Computed values

DFT-r2SCAN gives a Se interstitial defect in Nb₂V₂C₃ (C2/m, #12) a binding energy Eb of one inserted Se atom of -3.04 eV, a change in cell volume induced by one extra selenium atom of 19.5 Å3 and a net cell magnetic moment change ΔM for one added Se atom of 0.00 μ_B. DFT-r2SCAN predicts that a Se interstitial defect in Ni₅B₂ (C2/c, #15) (remark: with the framework broken) has a binding energy Eb of one inserted Se atom of -2.23 eV. DFT-r2SCAN predicts that a Se interstitial defect in scheelite-type yttrium orthovanadate (remark: with the framework broken) has a binding energy Eb of one inserted Se atom of -5.79 eV. r2SCAN+rVV10 gives a Se interstitial defect in Y₅SnTe₅ (C2/m, #12) (remark: with one Te atom pushed out of its site, with the framework broken) a binding energy Eb of one inserted Se atom of 0.33 eV.